2H-molybdenum(IV) selenide (P63/mmc), Ce atom occupying a Mo lattice site (CeMo) by DD-RSH-CAM → distance from the Ce atom to its nearest neighbour, Se (charge 0) 2.71 Å, displacement of the Ce atom from the lattice site (charge 0) 0.01 Å, distance from the Ce atom to its nearest neighbour, Se (charge -1) 2.72 Å, displacement of the Ce atom from the lattice site (charge -1) 0.02 Å
Si_2Ge≡Ge• dangling bond with added Cl, near the SiO2/relaxed Si0.5Ge0.5(001) interface, 0.9 Å deep in Si0.5Ge0.5, measured from interface 1 by r²SCAN (remark: one site in one model; the site was built around H, so may be tight; a lower structure may be missing; not checked against measurements) → binding energy (positive if bound) relative to a free Cl atom (charge 0 before and after) 3.50 eV, binding energy (positive if bound) relative to a free Cl atom (Fermi level at the VBM of Si0.5Ge0.5) 3.50 eV, binding energy (positive if bound) relative to a free Cl atom (Fermi level at mid-gap of Si0.5Ge0.5) 3.29 eV, binding energy (positive if bound) relative to a free Cl atom (Fermi level at the CBM of Si0.5Ge0.5) 3.00 eV
amorphous In-Ga-O with In:Ga = 1:2, O atom (bonded to 1 In and 2 Ga; 3.59 Å from the defect) at an O vacancy (charge 0; the missing O was bonded to 2 In and 1 Ga; nearest metals In at 1.6 Å, Ga at 1.8 Å, In at 2.7 Å, Ga at 3.0 Å and Ga at 3.3 Å) by LAK on r2SCAN geometries (remark: such values missed their lab check; a learned potential made the glass) → quadrupole coupling C_Q of ¹⁷O -3.17 MHz
inward transport of oxygen atoms at the (0001)-oriented ruthenium surface, adsorbed oxygen at 10.5 atoms per nm² (6 per cell), only the most loosely bound atom leaving the adlayer, from its most favorable surface site to its most favorable site at most 2.15 Å below the surface by rev-vdW-DF2 (remark: not checked against measurements) → overall barrier (without zero-point energy) 3.88 eV, zero-point correction to the barrier -0.02 eV, rate prefactor (300 °C) 6.2e+12 s⁻¹
amorphous InGaZnO_x (In/Ga/Zn molar ratio 1/1/4), O atom (bonded to 4 Zn; 2.80 Å from the defect) at an O vacancy holding one H (charge -1; as H on metal; the missing O was bonded to 1 In and 2 Zn; nearest metals Zn at 1.6 Å, Zn at 1.8 Å, In at 1.8 Å, In at 2.8 Å and Zn at 2.8 Å) by LAK on r2SCAN geometries (remark: such values missed their lab check; a learned potential made the glass; metals trap two of the electrons, and in HSE06 such forms are almost never as stable as charge +1) → quadrupole coupling C_Q of ¹⁷O -3.09 MHz
amorphous CaMgSi2O6, one H2O molecule, at one cell's lowest site, centred 2.38 Å from the nearest atom of the undisturbed glass, closest contact H to O 1.68 Å by rev-vdW-DF2 on r2SCAN+rVV10 geometries (remark: not checked against measurements; a learned potential made the glass; bonds of the glass change; for the intact gas, which may also react with the glass) → solution energy (from the free gas, negative if bound) -1.20 eV
hydroxylated monoclinic HfO2(-111), with 2.3 terminal OH and 2.3 bridging OH per nm², C atom (bonded to H and 2 C; one of 5 alike) of intact adsorbed benzaldehyde, coverage 0.76 per nm² by HSE06 ΔSCF on r2SCAN+rVV10 geometries (remark: not checked against measurements) → core-level C 1s binding-energy shift (relative to C bonded to H and 2 C in gaseous benzaldehyde, a mean over 5 such atoms) -0.04 eV
loss of one H atom from adsorbed CH3NCH to the Al/Ru-terminated RuAl(110) surface, leaving CH3NC* and H* by harmonic transition-state theory on optB88-vdW//rev-vdW-DF2 (remark: the same calculation in rev-vdW-DF2 missed its lab check on barriers) → log10 of the forward rate constant in s⁻¹ (200 °C) 8.0, log10 of the forward rate constant in s⁻¹ (300 °C) 9.2, log10 of the forward rate constant in s⁻¹ (400 °C) 10.1, log10 of the backward rate constant in s⁻¹ (300 °C, per site at unit coverages) 6.8